compound & space group & functional & calculated VBM–CBM gap [eV] \\
\hline
Ca1 N1 Pd1 & No. 131 & r2SCAN & 0.00 \\